Calculated properties

Calculations on MoTiSSe3 (No. 156) ((0001) biaxial strain, ε = -2%) with PBE+D3(BJ) yield a density of states within about 0.4 eV of the Fermi level of 0.310 states/eV per atom, an energy relative to the unstrained cell of 10.32 meV/atom and a mean in-plane stress, positive in tension of -4.040 GPa. With PBE+D3(BJ), we obtain for Sn2S3Se (Cm) (+1.2% biaxial strain in the (100) plane) a longest distance from Sn to its first shell of neighbours of 2.718 Å and a strain normal to the (100) plane of -1.056 %. With GW (G0W0@PBE), we obtain for Al4SeS3 (No. 156) a calculated smallest direct gap of 3.322 eV. With GW (G0W0@PBE), we obtain for Bi2Pb2Te5 (No. 8) (remark: doubtful: the step to a band edge, which was taken from another method's bands, may not hold here) a calculated smallest direct gap of 0.622 eV.